First-principles data

ZnGa2Se2S2 (#5) was studied in PBEsol, where its bulk modulus equals 48 GPa. LiAgCu (#156) was studied in PBEsol, where its bulk modulus equals 79 GPa. ordered Hf0.5Ti0.5Ge (#166) was studied in PET-MAD-S 1.6 (machine-learned potential), where its bulk modulus equals 116 GPa. Within N12, Li2AlIrO4 (#10) is found to have a bulk modulus of 148 GPa. Ni4BP (#123) was studied in PBEsol, where its bulk modulus equals 228 GPa. Within PBEsol, BaCaPI (#160) is found to have a bulk modulus of 32 GPa. Within GFN1-xTB (tight binding), In5P2As3 (C2) is found to have a bulk modulus of 58 GPa. Sc9HfZr2 (#71) was studied in PBEsol, where its bulk modulus equals 66 GPa. Pb4SnTe5 (#139) was studied in PBEsol, where its bulk modulus equals 45 GPa. Within r2SCAN, Ti7Ge (#200) is found to have a bulk modulus of 117 GPa. TaSi5C6 (#156) was studied in PET-OMAD-S (machine-learned potential) (remark: doubtful: the cell is unstable against strain in DFT), where its bulk modulus equals 209 GPa. Within PBEsol, CaYAg2Ga4 (Amm2) is found to have a bulk modulus of 78 GPa. MoAu3 (#59) was studied in PBEsol, where its bulk modulus equals 201 GPa. MgHg3ZnTe5 (#160) was studied in PET-OMAD-S (machine-learned potential), where its bulk modulus equals 41 GPa. TaNbBi2O10 (#38) was studied in HISS, where its bulk modulus equals 79 GPa. Within r2SCAN, Au3Cu2In (#187) is found to have a bulk modulus of 124 GPa. Within MACE-MPA-0 (machine-learned potential), Cr2Ni3Pt3 (#69) is found to have a bulk modulus of 201 GPa. GaSc2In2N5 (C2/m) was studied in r2SCAN, where its bulk modulus equals 201 GPa. BeCd2SeTe2 (#156) was studied in LDA, where its bulk modulus equals 50 GPa. VSiC2 (#160) was studied in PBEsol, where its bulk modulus equals 212 GPa. Within PBEsol, GeO2 (#141) is found to have a bulk modulus of 182 GPa. When GeO2 (amorphous) is measured, the bulk modulus is 23.9 GPa. Within PET-OMat-S (machine-learned potential), YScAg2 (#225) is found to have a bulk modulus of 67 GPa. TaAgPd (Ama2) was studied in SOGGA, where its bulk modulus equals 209 GPa. Within PET-OMat-S (machine-learned potential), MgHfCu2 (#123) is found to have a bulk modulus of 76 GPa.